DFT results

gas-phase protonolysis TS for MoO2Cl2 + HBr → MoO2BrCl + HCl, reaction path with 2S+1 = 1 by ωB97X-D3(BJ) → length of the Mo-Cl bond being cleaved 2.49 Å, MBO of the breaking Mo–Cl bond 0.64, length of the H-Br bond being cleaved 1.62 Å, MBO of the breaking H–Br bond 0.55, interatomic distance R(Mo-Br) of the incipient bond 2.68 Å, Mayer bond order of the incipient Mo···Br bond 0.59
gas-phase ligand-exchange reaction Mo(CH3)3Cl2 + Al(CH3)3 → Mo(CH3)4Cl + Al(CH3)2Cl by ωB97X-D3(BJ) → length of the first reactant's molybdenum–chlorine bond undergoing reaction 2.30 Å, Mo–Cl Mayer bond order in the first reactant (reacting bond) 1.14, atomic charge of Mo in the first reactant from Hirshfeld population analysis 0.69 e, d(Al–C) of the reacting bond in the second reactant 1.96 Å, Mayer bond order in reactant 2 of the Al–C bond involved in the reaction 1.05, aluminum partial charge in reactant 2 (Hirshfeld scheme) 0.59 e